First-principles data

crystal	symmetry	system	theory	remark	result
(100)-oriented Mo3CoNi2Si3 surface	Imm2, no. 44	3.7 Å film	r²SCAN	-	mean NN distance 2.227 Å; film thickness (nucleus to nucleus) 3.067 Å; minimum nearest-neighbour distance 2.072 Å
Sc2AuAg3	P4mm, no. 99	In substitutional on Au (InAu), 1 in 4	HSE06	-	DOS near E_F (about ±0.4 eV) 0.239 states/eV per atom
Pt7Ni	Fm-3m, no. 225	Co substitutional on Ni (CoNi), 1 in 4	r2SCAN+rVV10	doubtful	cell spin magnetic moment 11.54 μB
(10-11)-oriented Rh2ZnSn4 surface	R-3m, no. 166	7.4 Å film	r²SCAN	-	work function φ 4.45 eV